Computed values

[rev-vdW-DF2] Sb2Te3 [P-3m1]: calculated Eg^dir = 0.163 eV
[SCAN+rVV10] H4PbAsCl3 [R3]: calculated Eg^dir = 2.281 eV
[LDA] Rb2Ag2SnSe4 [C222]: calculated Eg^dir = 0.677 eV
[r2SCAN-L] ordered GaAs0.4Sb0.6 [I-4m2]: calculated Eg^dir = 0.244 eV
[HISS] CTe2 [Cmce]: calculated Eg^dir = 1.782 eV
[HISS] C17Fe5PdO16 [P-1]: calculated Eg^dir = 2.689 eV
[GW (G0W0@HSE06)] InGaPSb [P3m1]: calculated Eg^dir = 0.706 eV
[TASK] KPH [P1], -3% uniaxial strain along [100]: calculated Eg^dir = 3.530 eV
[LDA] K2PdS2 [Cmc2_1]: calculated Eg^dir = 1.458 eV
[HSE06] ordered Mg0.25Zn0.75Se0.25Te0.75 [R3m], on the lattice of MgCd3SeTe3: calculated Eg^dir = 1.685 eV
[rVV10] C6H5ClN2O2 [Pc], at 1 GPa: calculated Eg^dir = 1.532 eV
[LC-ωPBE] C48H20Cl4 [P-1]: calculated Eg^dir = 6.760 eV
[MN12-SX] MgGeF6 [P-31c]: calculated Eg^dir = 8.548 eV, median photon energy of the optical transitions = 17.97 eV
[HSE06] InSbTe2 [C2/m]: calculated Eg^dir = 0.807 eV
[SOGGA11-X] ZrPdPb [F-43m], on the lattice of TiPdPb: calculated Eg^dir = 2.760 eV
[HSE06] Ba2CdSe2F2 [P-4m2], +1.2% shear strain between [100] and [001]: calculated Eg^dir = 2.893 eV, median photon energy of the optical transitions = 6.701 eV, energy relative to the unstrained structure = 0.326 meV/atom, shear component of the stress tensor = 0.351 GPa